Computed values

Crystal  Symmetry  Case  Theory  Result
Ba2InSe4  P21/m, monoclinic  -  HSE06  density of states within about 0.4 eV of the Fermi energy 0.049 states/eV per atom
Cs2SiH6  Fm-3m, cubic  (110) facet, 11.8 Å film  SCAN  electron affinity (EA) 1.69 eV